Cr2RhWO8 in No. 65; r2SCAN+U; number of electrons in occupied 3d states per Cr atom: 4.0; normalized first moment of the occupied Cr 3d projected density of states about the VBM: -2.80 eV; number of electrons in occupied 4d states per Rh atom: 7.1; normalized first moment of the occupied Rh 4d projected density of states about the VBM: -3.23 eV; number of electrons in occupied 5d states per W atom: 2.9; normalized first moment of the occupied W 5d projected density of states about the VBM: -5.91 eV
HoAl3 in No. 166; DFT (r2SCAN); elastic tensor component C11: 157 GPa; elastic tensor component C12: 34.3 GPa; elastic tensor component C13: 47.2 GPa; elastic tensor component C33: 179 GPa; elastic tensor component C44: 79.6 GPa; elastic tensor component C14: -1.0 GPa
Sr3Zn8Ga3 in C2/m; DFT (r2SCAN); colour parameter L*: 86; a* coordinate in CIELAB color space: 0.00; yellowness (b*): 1; chroma (C*_ab): 1
Cu2AuCl6 in No. 15; r2SCAN+U+rVV10; electronic density of states N(E_F) with SO coupling: 0.61 per eV per atom
La6Au2ON in No. 14; r2SCAN+rVV10; elastic tensor component C46: 0.6 GPa
ScZr2TiO in No. 123; DFT (r2SCAN); electric field gradient (EFG) V_zz at scandium nuclei: -1.35 ×10²¹ V/m²; (V_xx − V_yy)/V_zz at the Sc site: 0.00; unsigned quadrupole coupling constant (QCC) of Sc: 7.18 MHz; position of the highest-frequency peak in the scandium NQR spectrum: 1.54 MHz; electric field gradient (EFG) V_zz at zirconium nuclei: 2.24 ×10²¹ V/m²; (V_xx − V_yy)/V_zz at the Zr site: 0.34
MnFe2B4 in Immm; DFT (r2SCAN); elastic tensor component C44: 200 GPa; elastic tensor component C55: 170 GPa; elastic tensor component C66: 182 GPa
NaGaI2 in No. 123; hybrid DFT (HSE06); calculated E_g: 1.86 eV